Calculated properties

We ran LAK on r²SCAN geometries on a Ga atom (bonded to 4 O; 1.95 Å from the defect) at an O vacancy holding one H (charge +1; as H on metal; the missing O was bonded to 2 Ga and 1 Zn; nearest metals Ga at 1.8 Å, Ga at 2.0 Å, Zn at 2.7 Å, Zn at 2.9 Å and Zn at 3.2 Å) in a-InGaZnO₄ obtained at a quenching rate of 3 K ps⁻¹ (remark: such values missed their lab check; a learned potential made the glass) and found that its C_Q(⁷¹Ga) is 17.6 MHz.